Calculated properties

When Sc2NiPtSb2 in Pm, monoclinic is calculated with r2SCAN shifted to the HSE06 gap + spin-orbit coupling, the real part of the refractive index for E ∥ b at 589 nm is 4.65, the index of refraction along c at a wavelength of 589 nm is 4.73 and the index of refraction for 589 nm light polarized perpendicular to the bc-plane is 4.76. When K3NaAu2As2 in Pm, monoclinic is calculated with r2SCAN+rVV10 shifted to the HSE06 gap, the principal index of refraction at λ = 589 nm with vibration direction 31° from c is 2.70, the index of refraction at 45° to the a-axis for a wavelength of 589 nm is 4.00 and the real part of the refractive index for E ∥ b at 589 nm is 4.84. We ran r2SCAN shifted to the HSE06 gap + spin-orbit coupling on Cs2PaTeI5 in I4mm and found that its refractive index perpendicular to the c axis at 589 nm is 2.31 and its index of refraction along c at a wavelength of 589 nm is 2.46. We ran r2SCAN+U shifted to the HSE06 gap on SrMgV(PO4)2 in P-1, triclinic and found that its index of refraction at 589 nm along a principal axis tilted 28° from b is 1.69, its index of refraction at 42° to the a-axis for a wavelength of 589 nm is 1.70 and its principal index of refraction at λ = 589 nm with vibration direction 48° from c is 1.71. When BaCa2MoN4 in Pbca, orthorhombic is calculated with r2SCAN shifted to the HSE06 gap, the n_a(589 nm) is 2.47, the real part of the refractive index for E ∥ b at 589 nm is 2.51 and the index of refraction along c at a wavelength of 589 nm is 2.49. We ran r2SCAN+rVV10 shifted to the HSE06 gap on Pb2Sb2Te5 in P-3m1, trigonal and found that its refractive index perpendicular to the c axis at 589 nm is 5.45 and its index of refraction along c at a wavelength of 589 nm is 7.50. We ran r2SCAN+U shifted to the HSE06 gap on double perovskite YNMO and found that its principal index of refraction at λ = 589 nm with vibration direction 17° from c is 2.38, its index of refraction at 18° to the a-axis for a wavelength of 589 nm is 2.41 and its real part of the refractive index for E ∥ b at 589 nm is 2.44. We ran r2SCAN shifted to the HSE06 gap + spin-orbit coupling on Cs4PtTe in P4/mmm, tetragonal and found that its refractive index perpendicular to the c axis at 589 nm is 2.34 and its index of refraction along c at a wavelength of 589 nm is 2.31. When NaTlCo2Cl8 in P-1, triclinic is calculated with r2SCAN+U+rVV10 shifted to the HSE06 gap, the index of refraction at 589 nm along a principal axis tilted 48° from b is 2.10, the principal index of refraction at λ = 589 nm with vibration direction 39° from c is 2.13 and the index of refraction at 42° to the a-axis for a wavelength of 589 nm is 2.15. When Na3V5O14 in P31m, trigonal is calculated with r2SCAN shifted to the HSE06 gap, the refractive index perpendicular to the c axis at 589 nm is 2.17 and the index of refraction along c at a wavelength of 589 nm is 2.06. We ran r2SCAN shifted to the HSE06 gap on Sr2Ag2NpS5 in C2/m and found that its index of refraction at 21° to the a-axis for a wavelength of 589 nm is 2.63, its real part of the refractive index for E ∥ b at 589 nm is 2.68 and its principal index of refraction at λ = 589 nm with vibration direction 52° from c is 2.89. We ran r2SCAN+rVV10 shifted to the HSE06 gap on BiInSn2Se5 in Cmc2_1, orthorhombic and found that its n_a(589 nm) is 5.59, its real part of the refractive index for E ∥ b at 589 nm is 4.38 and its index of refraction along c at a wavelength of 589 nm is 5.42.